AlN (aluminum nitride), Ge_Al–Mg_Al pair, charge 0, atom: N with 1 Ge at 1.83 Å, 2 Al at 1.88 to 1.89 Å and 1 Mg at 2.05 Å, 1.8 Å from the defect by HSE06 ΔSCF on r2SCAN geometries (remark: such values missed their lab check) => N 1s XPS chemical shift relative to the defect-free host 0.18 eV
alpha-alumina in R-3c, #167, point defect Pt_Al, charge 0, spin 1/2, about C1 symmetry, nucleus: O with 3 Al at 1.81 to 1.96 Å and 1 Pt at 2.19 Å, 2.19 Å from the atom with the most spin by r2SCAN on HSE06 geometries (remark: in a test radical the isotropic part was over 25% off the all-electron value) => isotropic hyperfine parameter a for ¹⁷O -103 MHz, axial component of the ¹⁷O hyperfine tensor, (A∥ − A_iso)/2 -27.3 MHz
nitrided SiO2 on Si(001), added O atom (bonded to 1 H at 0.96 Å and 1 Si at 1.61 Å with an angle of 123°; 5.0 Å into the amorphous SiO2 from the interface) at a Si dangling bond (backed by three O) with added OH (charge 0; 5.4 Å into the amorphous SiO2 from the interface) in a stack by HSE06 (remark: one small model of the interface) => ground-state IAO charge of O -0.86 e
TiSi2 (titanium disilicide) in Fddd, #70, randomly distributed substitutional Co on Ti sites, 2.9 per 100 lattice sites, or 9% of the Ti sites, atoms at rest, averaged over directions by r2SCAN + Kubo-Greenwood on PBEsol geometries => ρ0 113 micro-ohm cm, specific residual resistivity of the defects ρ0/c 40 μΩ cm per % of sites
the gas-phase protolysis WBr3Cl2 + HCl → WBr2Cl3 + HBr by PW6B95-D3(BJ)//ωB97X-D3(BJ) (remark: the same calculation in ωB97M-V missed its lab check on activation energies; strong spin-orbit coupling is left out) => enthalpy barrier at 298 K with respect to the free reactants on the doublet potential energy surface 6.9 kJ/mol
aqueous-phase reaction between HOCl and SiH4 forming HCl and SiH3(OH), undissociated molecules at 1 mol/L in pure water, no explicit solvent by DLPNO-CCSD(T)/CBS//B3LYP-D4 plus ωB97M-V/SMD solvation (remark: checked against only a few measurements) => Gibbs free energy of reaction at 25 °C -334.4 kJ/mol
a-In–Ga–Zn–O with cation ratio In:Ga:Zn = 1:1:2, Ga atom (bonded to 4 O; 3.96 Å from the defect) at an O vacancy (charge +2; the missing O was bonded to 4 Zn; nearest metals Zn at 2.2 Å, Zn at 2.5 Å, Zn at 2.6 Å, Ga at 3.3 Å and Ga at 3.6 Å) by r2SCAN (remark: such values missed their lab check; a learned potential made the glass) => ⁷¹Ga QCC (C_Q) 16.5 MHz, quadrupolar asymmetry 0.73
monoclinic zirconia in P21/c, #14, N_O–Si_Zr pair, charge -1, at a 4-fold site of O, C1 symmetry, local vibrational mode: the 2nd highest of 3 by r2SCAN (remark: its lab check passed, but had no case like this; may lie within the host's longitudinal optical band) => harmonic vibrational frequency 835 1/cm, harmonic frequency with the defect's ²⁸Si replaced by ³⁰Si 831 1/cm, harmonic LVM frequency (defect nitrogen as ¹⁵N instead of ¹⁴N) 832 1/cm